{"formula": "HgCd2SeTe2", "sg": "I-4m2", "xc": "PET-OMat-S (machine-learned potential)", "shear modulus (Hill average) [GPa]": 14.26, "Young's modulus (Hill average) [GPa]": 37.91, "elastic constant C11 [GPa]": 60.83, "elastic constant C12 [GPa]": 19.70, "elastic constant C13 [GPa]": 31.44, "elastic constant C33 [GPa]": 45.68}
{"formula": "InSb3Se2Te4", "sg": "Cm", "xc": "MACE-MPA-0+D3(BJ) (machine-learned potential)", "shear modulus (Hill average) [GPa]": 13.82, "Young's modulus (Hill average) [GPa]": 36.39, "Poisson's ratio (Hill average)": 0.316, "longitudinal speed of sound in a polycrystal [km/s]": 2.824, "transverse speed of sound in a polycrystal [km/s]": 1.465, "elastic Debye temperature [K]": 157.8}